Computed values

Formula  Symmetry  Method  Remark  Magnetic moment [μB per atom]
alpha-NbO(PO4)  -  DFT-r2SCAN  -  0.0
trigonal Cd(OH)2  P-3m1, No. 164  r²SCAN+rVV10  -  0.0
tetragonal RbGdRu4P4  P4/mmm, No. 123  DFT-r2SCAN  -  0.0
Cs2HfTe6  R32  r²SCAN+rVV10  -  0.0
cubic Cs2MnPdF6  Fm-3m, No. 225  r²SCAN+rVV10  -  0.3
Er2RhPtH  P4/mmm  DFT-r2SCAN  4f moments left out  0.0
cubic Ti3AuO  Pm-3m, No. 221  DFT-PBE  -  0.2
LiV4O5  P-1  DFT-r2SCAN  -  0.0